DFT results

Task: estimate the DFT (PBEsol) result for HfSe2 (space group Pnma).
Answer: volume 20 Å³ per atom

Q: What does vdW-DF3-opt2 give for MgIn2O4 (space group P21/m)?
A: The volume is 13 Å³ per atom.

Task: estimate the DFT (PBEsol) result for trigonal InGaAsN (space group P3m1, trigonal).
Answer: volume 19 Å³ per atom

Q: What does HSE06 hybrid DFT give for TaNiCuAl (space group F-43m)?
A: The volume is 13 Å³ per atom.